When the reaction [C4H9S]* + Co(CO)3(NO) → [C4H9S]Co(CO)2(NO)* + CO at a full inhibitor layer of butanethiol (bound by BuSH → C4H9S* + ½ H2; 6.1 per nm²), less one molecule per cell, on Cu (111), bare (surface cell area 1.48 nm²) is calculated with r2SCAN+rVV10, the partial charge of the reacting S atom at the transition state from Bader analysis is -0.46 e, the partial charge of the reacting Co atom at the transition state from Bader analysis is 0.70 e and the partial charge of the reacting C atom at the transition state from Bader analysis is 0.89 e.